[vdW-DF-cx] intermetallic Ir4Ni (I4/m, No. 87): density of states within about 0.2 eV of the Fermi level = 1.259 states/eV per atom
[PBEsol+SOC] intermetallic PtNi2, (010) film, film thickness ~11 Å: density of states within about 0.2 eV of the Fermi level = 1.547 states/eV per atom, largest spin moment on one atom = 0.724 μB, largest orbital moment on one atom, in size = 0.179 μB
[OFR2] calcium copper germanide (CaCu2Ge) (P63/mmc, No. 194): density of states within about 0.2 eV of the Fermi level = 0.375 states/eV per atom
[HSE06 hybrid DFT] tantalum molybdenum gallium carbide (Ta3MoGa2C2) (P3m1, No. 156): density of states within about 0.2 eV of the Fermi level = 0.321 states/eV per atom
[HISS] Au3Ag2Zn2 (C2/m): density of states within about 0.2 eV of the Fermi level = 0.218 states/eV per atom
[HSE06 hybrid DFT] zirconium titanium carbide (Zr2TiC2) (C2/m, No. 12): density of states within about 0.2 eV of the Fermi level = 0.279 states/eV per atom
[r2SCAN meta-GGA] Gd2CoAl4Ge2 (I4/mmm), (001) surface, 9.7 Å film: density of states within about 0.2 eV of the Fermi level = 0.423 states/eV per atom, largest spin moment on one atom = 7.178 μB
[HSE06 hybrid DFT] LaYInGa, (110) film, about 8 Å thick: density of states within about 0.2 eV of the Fermi level = 0.901 states/eV per atom
[HISS] silver tin selenide (Ag4SnSe5) (I4/m, No. 87), (001) surface, d_slab = 10.9 Å: density of states within about 0.2 eV of the Fermi level = 0.344 states/eV per atom
[r²SCAN+rVV10] intermetallic Y5NiAu4 (P4/mmm, No. 123): density of states within about 0.2 eV of the Fermi level = 0.595 states/eV per atom
[BEEF-vdW] intermetallic Mn6Co5Ni(001) slab (Immm, No. 71), d_slab = 12.0 Å: density of states within about 0.2 eV of the Fermi level = 0.962 states/eV per atom, spin polarisation near the Fermi level = 31.43 %, largest spin moment on one atom = 3.437 μB
[HSE06+D3(BJ)] ruthenium monosulfide (P4/nmm, No. 129), sheet, 1L: density of states within about 0.2 eV of the Fermi level = 0.208 states/eV per atom